Simulation summary

Formula  Symmetry  Method  Remark  Highest optical phonon frequency at Γ [cm⁻¹]
B₂CS  I4̄2d  MACE-MPA-0+D3(BJ) (machine-learned potential)  without LO-TO splitting  727
SiAsS  P1̄  MACE-MPA-0+D3(BJ) (machine-learned potential)  without LO-TO splitting  450
Ba₂NiP  R3m  PBEsol  without LO-TO splitting  249
BaSn₅Te₆  C2/m  SevenNet-0 (machine-learned potential)  without LO-TO splitting  122
Sc₅ZrRu₆  Immm  PBEsol  without LO-TO splitting  286
TaW₅Mo₆  Immm  EAM (force field)  without LO-TO splitting  252
Y3RuGa3Ge2  P-62m  PET-OMAD-S (machine-learned potential)  without LO-TO splitting  215
RbNaTlBi  R3m  PBEsol  without LO-TO splitting  191